orthorhombic AgAuCuGa2 in Fmm2 by r²SCAN+SOC (remark: doubtful: it includes the strain energy of another functional's geometry) → formation energy referenced to the I4mm phases of Ag2CuGa2 and Au2CuGa2 -14.92 meV per atom
Rh3Cu4 in I4/mmm, Ag substituting for Rh (next to 8 Cu and 4 Rh), 16.7% Ag by SG4 → mean density of states in a window of roughly ±0.4 eV centred on EF 0.794 states/eV per atom